DFT results

glassy InGaZnO4, Ga atom (neighbours O at 1.82, 1.82, 1.86 and 1.87 Å; nearest metal Zn at 3.05 Å; 2.47 Å from the defect) at interstitial H (charge +1; as a hydroxyl; nearest metals Ga at 2.5 Å, Zn at 2.5 Å, Zn at 2.5 Å, Zn at 2.6 Å and Ga at 3.0 Å); HSE06 ΔSCF on r²SCAN geometries (remark: not checked against measurements; a learned potential made the glass; without the cell's charged background, about 0.2 eV higher per unit of positive charge); Ga 2p core-level binding energy shift relative to the Ga average in the defect-free film: 0.38 eV